First-principles data

Formula & Space group & Case & Method & Remark & Result \\
\hline
hydroxylated h-La$_{2}$O$_{3}$(0001) with 10.0 OH nm⁻² & - & surface O atom (bonded to 2 H and 2 La; donating an H bond to O; 0.1 Å above the adsorbate-free surface's top heavy atom) beside reacted SiMe3Cl (split into C3H9Si (on O) and Cl (on La)), coverage 0.83 per nm² & r²SCAN on r²SCAN+rVV10 geometries & one of several forms of this termination; the surface is metastable, as it has a lower form; other products may be lower & Bader charge of O (ground state) -1.38 e \\
clean (001)-oriented monoclinic HfO$_{2}$ surface & - & surface O atom (bonded to Hf, and to N of the adsorbate; 0.4 Å above the adsorbate-free surface's top heavy atom; one of 2 alike) beside reacted NF3 (split into N (on O) and 3 × F (on Hf)), coverage 0.95 per nm² & r²SCAN on r²SCAN+rVV10 geometries & the surface is metastable, as it has a lower form; other products may be lower & Bader charge of O (ground state) -0.76 e; range of the initial-state O 1s shifts over the like atoms (highest less lowest) 0.33 eV \\
clean (10$\bar{1}$0)-oriented GaN surface & - & O atom (in CHO2; bonded to C, and to Ga of the surface; one of 2 alike) of reacted HCOOH (split into CHO2 (on Ga) and H (on N)), coverage 1.01 per nm² & r²SCAN on r²SCAN+rVV10 geometries & other products may be lower & Bader charge of O (ground state) -1.23 e; Bader charge of O (with the core hole, counting its charge) -0.71 e; adsorbate's gain of Bader electrons with the core hole (which overstates the charge transfer) 0.24; range of the initial-state O 1s shifts over the like atoms (highest less lowest) 0.06 eV \\
antiferrodistortive STO & - & Na dopant on a Sr site, charge -1 & r²SCAN & - & Bader charge of O (mean over 6 atoms 2.7 Å from the defect's centre) -1.30 e; Bader charge of O (mean over 6 atoms 2.9 Å from the defect's centre) -1.30 e; Bader charge of Ti (mean over 3 atoms 3.3 Å from the defect's centre) 2.30 e; Bader charge of Sr (mean over 2 atoms 3.9 Å from the defect's centre) 1.63 e; Bader charge of Sr (one atom 4.0 Å from the defect's centre) 1.63 e \\
clean (110)-oriented RuAl surface & - & O atom (bonded to H and C, and to Ru of the surface) of intact adsorbed phenol, coverage 1.00 per nm² & r²SCAN on r²SCAN+rVV10 geometries & - & Bader charge of O (ground state) -1.21 e; Bader charge of O (with the core hole, counting its charge) -0.84 e; adsorbate's gain of Bader electrons with the core hole (which overstates the charge transfer) 0.66 \\
(101) surface of α-cristobalite SiO$_{2}$ with a single-silanol density of 4.9 nm⁻² & - & O atom (in C5H5O3Ru; bonded to 2 O) of the adsorbed product of the step O-Ru(C5H5)* + O3 → O-Ru(C5H5O3)* (earlier: RuCp2 binds at O-H and loses Cp as CpH), coverage 0.61 per nm² & r²SCAN on r²SCAN+rVV10 geometries & the product may have lower forms & Bader charge of O (ground state) -0.05 e \\
(OH + H)/Ge(100)-(2×1) (one pair per dimer, all OH on one side of the row) & - & surface O atom (bonded to Ge, and to Zn of the adsorbate; level with the adsorbate-free surface's top heavy atom) beside the adsorbed product of the step O-H* + ZnEt2 → O-ZnEt* + C2H6, coverage 0.78 per nm² & r²SCAN on r²SCAN+rVV10 geometries & the product may have lower forms & Bader charge of O (ground state) -1.22 e; Bader charge of O (with the core hole, counting its charge) -0.75 e \\
TaN(001)–amorphous Al$_{2}$O$_{3}$–TaN(001) junction with O added at an areal density of 4.8 nm⁻² & - & added O atom (bonded to 1 Ta at 1.77 Å and 1 Al at 1.91 Å with an angle of 168°; 2.0 Å into the amorphous Al2O3 from the electrode's outer plane) at interstitial O (2.0 Å into the amorphous Al2O3 from the electrode's outer plane) in a stack & r²SCAN & one small model of the interface; the stack has a lower, rebuilt form; includes a wider rearrangement of the stack; atoms move off their sites & Bader charge of O (ground state) -1.19 e; gain of electrons on the atom with a core hole (in the bands within about 1 eV of the Fermi level) 0.00 \\
α-quartz germania & #152 & oxygen divacancy, charge +2, atom: O with 3 Ge at 1.88 to 1.92 Å, 1.9 Å from the defect & r²SCAN & the vacancy's electrons may be shared out unevenly & Bader charge of O (ground state) -1.28 e; change in the Bader charge of O (from the perfect crystal) -0.02 e \\
an extra O atom in amorphous W2C & - & in one cell, at the most stable site, with nearby atoms W 2.02, W 2.05, W 2.09, W 2.16 Å away & r²SCAN & a most stable site has a host atom moved to another place, and a lower one may have been missed; a learned potential made the glass & Bader charge of O -1.25 e; rough partial volume of O 6.9 Å³; largest displacement of a host atom (one of C) 2.49 Å \\
TiN(001)/m-HfO$_{2}$(010)/TiN(001) (+7.5 O/nm²) & - & added O atom (bonded to 4 Ti at 2.01 to 2.31 Å; 0.3 Å into the electrode from the electrode's outer plane) at O on N's site (0.3 Å into the electrode from the electrode's outer plane) in a stack & r²SCAN & one small model of the interface & Bader charge of O (ground state) -1.31 e \\
α-Al$_{2}$O$_{3}$ with a hydroxylated (0001) facet carrying terminal OH at 5.1 nm⁻² and bridged OH at 5.1 nm⁻² & - & surface O atom (bonded to 3 Al; accepting an H bond from O; 2.4 Å below the adsorbate-free surface's top heavy atom) beside intact adsorbed MeOH, coverage 0.73 per nm² & r²SCAN on r²SCAN+rVV10 geometries & a bond of the surface opens & Bader charge of O (ground state) -1.63 e; Bader charge of O (with the core hole, counting its charge) -0.94 e \\
bare Mo(110) & - & O atom (bonded to H and P; one of 2 alike) of intact adsorbed BuPO3H2, coverage 0.65 per nm² & r²SCAN on r²SCAN+rVV10 geometries & - & Bader charge of O (ground state) -1.45 e; Bader charge of O (with the core hole, counting its charge) -0.96 e; adsorbate's gain of Bader electrons with the core hole (which overstates the charge transfer) 0.65 \\
additional O atom in a-W$_{39}$Si$_{23}$N$_{38}$ & - & in one cell, at the highest saddle of the easiest endless path, with nearby atoms Si 1.78, Si 1.89, W 2.44 Å away & r²SCAN & a learned potential made the glass & Bader charge of O -1.52 e; rough partial volume of O -4.3 Å³; largest displacement of a host atom (one of N) 0.74 Å \\
InGaZnO$_{4}$ (amorphous, 6.9 surface OH per nm²) & - & surface O atom (bonded to Zn and 2 Ga, and to Hf of the adsorbate; 0.6 Å below the adsorbate-free surface's top heavy atom) beside the adsorbed product of the step O-H* + O-Hf(NEtMe)3* → (O)2Hf(NEtMe)2* + HNEtMe (earlier: Hf(NEtMe)4 binds at O-H and loses NEtMe as HNEtMe), coverage 0.86 per nm² & r²SCAN on r²SCAN+rVV10 geometries & one small patch, and a learned potential made the glass; the surface is metastable, as it has a lower form; the product may have lower forms & Bader charge of O (ground state) -1.32 e; Bader charge of O (with the core hole, counting its charge) -0.82 e \\
ordered Hf$_{0.5}$Zr$_{0.5}$O$_{2}$ & #7 & Al dopant on a Hf site neighboring a La dopant on a Zr site, polar orthorhombic phase, Hf and Zr in alternate (001) planes, charge -2 & r²SCAN & - & Bader charge of O (mean over 2 atoms 3.1 Å from the defect's centre, the higher in value of 2 sorts there) -1.34 e; Bader charge of O (one atom 3.2 Å from the defect's centre) -1.32 e; Bader charge of O (one atom 3.4 Å from the defect's centre) -1.43 e; Bader charge of Zr (one atom 3.6 Å from the defect's centre) 2.64 e; Bader charge of O (one atom 3.6 Å from the defect's centre) -1.41 e; Bader charge of O (one atom 4.0 Å from the defect's centre) -1.33 e \\
TiN(111) covered by 2/3 ML O + 1/3 ML OH, both on the N sites that continue the bulk lattice & - & surface O atom (bonded to 3 Ti, and to Si of the adsorbate; 0.2 Å above the adsorbate-free surface's top heavy atom) beside the adsorbed product of the step O-H* + Si2Cl6 → O-Si(SiCl3)Cl2* + HCl (SiCl3 = trichlorosilyl), coverage 1.08 per nm² & r²SCAN on r²SCAN+rVV10 geometries & an idealized termination; the product may have lower forms & Bader charge of O (ground state) -1.53 e; Bader charge of O (with the core hole, counting its charge) -0.93 e \\
monoclinic zirconium dioxide & #14 & Sc dopant on a Zr site neighboring interstitial H, charge 0 & r²SCAN & - & Bader charge of O (one atom 2.9 Å from the defect's centre) -1.35 e; Bader charge of O (mean over 2 atoms 3.1 Å from the defect's centre) -1.35 e; Bader charge of O (one atom 3.2 Å from the defect's centre) -1.30 e; Bader charge of Zr (mean over 2 atoms 3.3 Å from the defect's centre) 2.66 e; Bader charge of O (one atom 3.6 Å from the defect's centre) -1.36 e; Bader charge of O (one atom 3.7 Å from the defect's centre) -1.36 e \\
an extra O atom in amorphous Cu50Zr50 & - & in one cell, at the highest saddle of the easiest endless path, with nearby atoms Zr 1.98, Zr 2.03, Zr 2.05 Å away & r²SCAN & a learned potential made the glass & Bader charge of O -1.35 e; rough partial volume of O 9.6 Å³; change in the cell's magnetic moment on adding O -2.69 μB; largest displacement of a host atom (one of Cu) 0.51 Å \\
O-precovered Ru(0001) (0.25 ML, hcp sites, 2×2) & - & O atom (bonded to C and Si, and to Ru of the surface; one of 2 alike) of intact adsorbed Si(nPr)(OMe)3, coverage 0.57 per nm² & r²SCAN on r²SCAN+rVV10 geometries & - & Bader charge of O (ground state) -1.35 e; Bader charge of O (with the core hole, counting its charge) -0.82 e; adsorbate's gain of Bader electrons with the core hole (which overstates the charge transfer) 0.32; range of the initial-state O 1s shifts over the like atoms (highest less lowest) 0.06 eV \\
bare 2×2 adatom–rest-atom reconstructed (111) face of Si & - & O atom (in CO; bonded to C) of reacted CO (inserted into a surface Si-Si bond), coverage 0.65 per nm² & r²SCAN on r²SCAN+rVV10 geometries & the real surface's full reconstruction is left out; other products may be lower & Bader charge of O (ground state) -1.10 e \\
Ta$_{2}$O$_{5}$ (amorphous, 4.7 surface OH per nm²) & - & O atom (in C9H21O3Ti; bonded to C and Ti; accepting an H bond from O; one of 3 alike) of the adsorbed product of the step O-H* + Ti(OiPr)4 → O-Ti(OiPr)3* + iPrOH, coverage 0.79 per nm² & r²SCAN on r²SCAN+rVV10 geometries & one small patch, and a learned potential made the glass; the surface is metastable, as it has a lower form; the product may have lower forms & Bader charge of O (ground state) -1.12 e; Bader charge of O (with the core hole, counting its charge) -0.70 e; adsorbate's gain of Bader electrons with the core hole (which overstates the charge transfer) 0.20; range of the initial-state O 1s shifts over the like atoms (highest less lowest) 0.14 eV \\
cubic Sc2O3 & Ia-3 & Al on Sc's site next to Zr on Sc's site, charge -1, on the Sc site with 6 O at 2.12 Å and the Sc site with 6 O at 2.08 to 2.16 Å & r²SCAN & - & Bader charge of O (one atom 1.2 Å from the defect's centre) -1.46 e; Bader charge of O (one atom 1.4 Å from the defect's centre) -1.46 e; Bader charge of O (one atom 2.4 Å from the defect's centre) -1.45 e; Bader charge of O (one atom 2.6 Å from the defect's centre) -1.46 e; Bader charge of Sc (one atom 2.8 Å from the defect's centre) 2.06 e; Bader charge of O (mean over 2 atoms 2.8 Å from the defect's centre) -1.40 e \\
rutile titanium dioxide & #136 & Ga dopant on a Ti site neighboring a missing O atom, charge +1 & r²SCAN & - & Bader charge of O (one atom 1.9 Å from the defect's centre) -1.22 e; Bader charge of O (mean over 2 atoms 2.1 Å from the defect's centre) -1.19 e; Bader charge of O (one atom 2.3 Å from the defect's centre) -1.18 e; Bader charge of Ti (one atom 2.6 Å from the defect's centre) 2.28 e; Bader charge of O (mean over 5 atoms 3.0 Å from the defect's centre) -1.19 e; Bader charge of Ti (one atom 3.1 Å from the defect's centre) 2.28 e \\